## Ba₂Pd₅P₄ (space group Fmmm, No. 69)
r2SCAN results
Bader partial charge averaged over Ba sites: 1.33 e
Bader partial charge averaged over Pd sites: -0.19 e
Bader partial charge averaged over P sites: -0.42 e

## Mg₃Co₂Ga₇ (space group C2/c, No. 15)
r2SCAN results
Bader partial charge averaged over Mg sites: 1.57 e
Bader partial charge averaged over Co sites: -1.08 e
Bader partial charge averaged over Ga sites: -0.36 e

## Ca(SeH)I (space group P63mc)
r²SCAN+rVV10 results
Bader partial charge averaged over Ca sites: 1.53 e
Bader partial charge averaged over H sites: -0.03 e
Bader partial charge averaged over Se sites: -0.73 e
Bader partial charge averaged over I sites: -0.76 e

## Mg₂Ni₇Al₁₂ (space group P-6, No. 174)
r2SCAN results
Bader partial charge averaged over Mg sites: 1.58 e
Bader partial charge averaged over Ni sites: -3.04 e
Bader partial charge averaged over Al sites: 1.51 e

## FrH2Cl3 (space group C2/c)
r²SCAN+rVV10 results
Bader partial charge averaged over Fr sites: 0.89 e
Bader partial charge averaged over H sites: 0.41 e
Bader partial charge averaged over Cl sites: -0.57 e

## NbPt₉Zn₂ (space group P4/mmm, No. 123)
r2SCAN results
Bader partial charge averaged over Nb sites: 1.75 e
Bader partial charge averaged over Pt sites: -0.37 e
Bader partial charge averaged over Zn sites: 0.78 e

## Y₂In₃SnTe₆ (space group C2/m, No. 12)
r²SCAN+rVV10 results
Bader partial charge averaged over Y sites: 1.81 e
Bader partial charge averaged over In sites: 0.60 e
Bader partial charge averaged over Sn sites: 0.69 e
Bader partial charge averaged over Te sites: -1.02 e

## orthorhombic chromium(III) vanadate (space group Cmcm, No. 63)
r²SCAN+U results
Bader partial charge averaged over Cr sites: 1.94 e
Bader partial charge averaged over V sites: 2.29 e
Bader partial charge averaged over O sites: -1.06 e

## RhPt₆Ag (space group P4/mmm, No. 123)
r2SCAN results
Bader partial charge averaged over Rh sites: 0.36 e
Bader partial charge averaged over Pt sites: -0.11 e
Bader partial charge averaged over Ag sites: 0.31 e

## C₁₂H₁₈N₂Zn (space group P-1, No. 2)
r²SCAN+rVV10 results
Bader partial charge averaged over N sites: -1.32 e
Bader partial charge averaged over H sites: 0.01 e
Bader partial charge averaged over Zn sites: 1.02 e
Bader partial charge averaged over C sites: 0.12 e

## SrLa₂Se₄ (space group I-42d, No. 122)
r²SCAN+rVV10 results
Bader partial charge averaged over Sr sites: 1.49 e
Bader partial charge averaged over La sites: 1.83 e
Bader partial charge averaged over Se sites: -1.29 e

## HfNb₄Mo₅ (space group P4/mmm, No. 123)
r2SCAN results
Bader partial charge averaged over Hf sites: 1.06 e
Bader partial charge averaged over Nb sites: 0.56 e
Bader partial charge averaged over Mo sites: -0.66 e